First-principles data

| crystal | case | method | remark | largest displacement of a host atom [Å] | strain energy of the host lattice [eV] |
|---|---|---|---|---|---|
| F in a subsurface interstitial site below the mixed Si–Ti terminated (131) face of C54-phase TiSi2 | axes a < b < c, 1.4 F atoms/nm², most stable site 2.15 to 4.3 Å deep | rev-vdW-DF2 | metastable, as a structure with a displaced host atom lies lower | 0.90 | 1.84 |